First-principles data

r²SCAN on HSE06 geometries run on HfO2 [Pca21], Mg on Hf's site next to interstitial H, charge 0, spin 1/2, about C1 symmetry, nucleus: O with 3 Hf at 2.02 to 2.21 Å, 2.6 Å from the atom with the most spin (remark: this charge is never the stable one; the electron may be partly the host's own) finished: e²qQ/h for ¹⁷O = 1.82 MHz, Voronoi atomic spin population ρ = 0.084 electrons
r²SCAN+rVV10//rev-vdW-DF2 run on the reaction CH3I* → CH3* + I* on Mo/Si-terminated tetragonal MoSi2(110) (remark: the same calculation in rev-vdW-DF2 missed its lab check) finished: ETS − EIS, with the adsorbed reactant as initial state = 0.74 eV, TS energy vs. gas-phase reactant = -0.33 eV
ωB97X-D3(BJ) run on gaseous Y(NH2)(NEtMe)2⁺, doublet, rearranged, cation of: amidobis(ethylmethylamido)yttrium finished: shortest Y–N distance = 2.087 Å
r²SCAN+rVV10//rev-vdW-DF2 run on CN adsorbed on Al/Cu-terminated θ-CuAl2(101) (remark: the same calculation in rev-vdW-DF2 missed its lab check) finished: formation energy (gas-phase references: CH4, NH3, H2) = 2.56 eV
optB88-vdW//rev-vdW-DF2 run on CH3O adsorbate on Rh(111) predosed with 1.3 hfac per square nanometre, 1.57 nm² cell, hfac: hexafluoroacetylacetonate (remark: the same calculation in rev-vdW-DF2 missed its lab check on clean surfaces) finished: formation energy (gas-phase references: CH4, H2O, H2) = 0.56 eV
r²SCAN+rVV10 run on amorphous La2Si2O7, reaction Si-O + NH3 → Si-NH2 + H-O of one molecule with one Si-O bond, at one 1.63 Å bond picked for a low transition state, with the attacked Si bonded to 4 O, and the leaving O to 1 Si and 2 La at angles of 100° and 130° to the bond (remark: this method missed its lab check on reaction energies; a learned potential made the glass; other bonds change too; the search is unsure in glasses with a metal; includes a lasting rearrangement of the glass) finished: overall reaction energy from the free gas molecule and guest-free glass to the product (negative if downhill) = -0.29 eV
DFT-r2SCAN run on amorphous In-Zn mixed oxide with a molar In-to-Zn ratio of 1:3, O atom (bonded to 1 In and 3 Zn; 3.37 Å from the defect) at an O vacancy holding one H (charge +1; as H on metal; the missing O was bonded to 1 In and 3 Zn; nearest metals Zn at 1.8 Å, In at 2.1 Å, Zn at 2.5 Å, Zn at 2.6 Å and Zn at 2.9 Å) (remark: not checked against measurements; a learned potential made the glass; without the cell's charged background, about 0.2 eV higher per unit of positive charge; with the core hole its sign may differ) finished: initial-state oxygen 1s core-electron binding energy minus its mean value in the film without defects = 0.36 eV, initial-state O 1s core-level binding energy shift relative to the same atom in the defect-free structure = 0.06 eV
DFT-HSE06 run on GaAl3P4 [P-43m], interstitial Si, an ordered alloy, with the pure elements as reservoirs (remark: a lower state may be missing; not checked against measurements) finished: defect formation energy with EF halfway between the VBM and CBM = 4.08 eV, defect charge state q (EF at midgap) = 2 e, E_form at the VBM (q = +2) = 1.78 eV, E_form at the VBM (q = +1) = 3.02 eV, E_form at the VBM (q = 0) = 4.27 eV, E_form at the VBM (q = -1) = 6.52 eV